First-principles data

Compound	System	Theory	Remark	Result
bare Cu(111)	HfCl4 adsorbed on a full inhibitor layer of 1,2,4-triazole (bound by triazole → C2H2N3* + ½ H2; 5.4 per nm²), less one molecule per cell,, 1.48 nm² cell, gas at 10 Pa	transition-state theory on optB88-vdW//r²SCAN+rVV10	not checked against measurements; the inhibitors move aside, over an unknown barrier; with estimated vibrations	log10 of the equilibrium fractional coverage by the intact molecule at 250 °C, ignoring reactions 0.0
CCHCC(C)O* fragmentation step giving CCHC* + CCO* on an Ir(211) slab	-	RPBE//rev-vdW-DF2	-	forward activation barrier from the adsorbed reactant 0.90 eV
zero-bias junction of FE Hf₀.₅Zr₀.₅O₂(001) (Pca2_1) with Nb-terminated NbN(111) on both sides	NaCl-type NbN strained onto a cation-ordered film of 8 cation planes, sharp-interface monodomain model, polarization relative to the cubic CaF₂-type structure	r²SCAN+rVV10	this method missed its lab check; an electrode reconstructed; includes any change in the interface's bonding	change in electron Schottky barrier height on polarization reversal (P away from minus toward the electrode) 0.65 eV; thick-film-scaled ΔΦB for electrons (P away from electrode − P toward electrode) 0.77 eV; eff. screening length 0.062 angstrom
SnS-type SnTe monolayer	at +4% strain along the armchair axis with the other axis held, uniform polarization reversal at fixed lattice	HSE06 on r²SCAN+rVV10 geometries	not checked against measurements; not at this method's own saddle	polarization switching barrier 61.52 meV per 4-atom cell
gaseous pentamethoxotantalum (Ta(OMe)5)	Ta atom (bonded to 5 O), isolated molecule	r²SCAN ΔSCF on r²SCAN+rVV10 geometries	its lab check passed, but lacked some of these elements; its calibration, in a metal, may not carry over; less sure for a transition metal in a compound	Ta 4f7/2 XPS binding energy on the vacuum scale with single-line experimental calibration 31.39 eV
amorphous InGaZnO₄ with a low mass density of 5.53 g cm⁻³	Zn atom (bonded to 4 O; 3.24 Å from the defect) at interstitial H (charge -1; as H on metal; nearest metals Zn at 1.7 Å, Ga at 1.8 Å, Zn at 2.2 Å, Ga at 2.9 Å and Ga at 3.1 Å)	DFT (r2SCAN)	not checked against measurements; a learned potential made the glass; usually not the lowest form at this charge; without the cell's charged background, about 0.2 eV higher per unit of positive charge; with the core hole its sign may differ	initial-state chemical shift of the Zn 1s binding energy from its mean in the defect-free film 0.09 eV; Zn 1s binding energy shift without final-state effects, relative to the same atom in the absence of the defect -0.02 eV
substitutional V on the W site next to a vacancy of Se in a freestanding 2H-WSe₂ monolayer	-	rev-vdW-DF2	-	preferred charge state when the Fermi level lies at the middle of the band gap -1 e
dissociative attachment process e + MoOCl₄ → O + MoCl₄⁻ in the gas phase	-	r²SCAN-D4//ωB97X-D3(BJ)	not checked against measurements	thermodynamic threshold energy at 0 K 2.47 eV